We ran r2SCAN meta-GGA on interstitial lithium at an undissociated basal-plane screw dislocation in AlN (P6_3mc) (Burgers vector 1/3⟨11-20⟩, line along ⟨11-20⟩, core structure: shuffle set, in the middle of a six-membered ring, one defect per 12.4 Å of line) and found that its shortest interatomic distance to Li at the core in charge state +1 is 1.92 Å, its Löwdin charge on Li at the dislocation core in charge state +1 is 0.84 e, its distance r from the core center, most stable site, charge state +1 is 3.3 Å and its excess Voronoi volume, in the undecorated dislocation core, of the lowest-energy site for defect charge +1 is 1.2 %.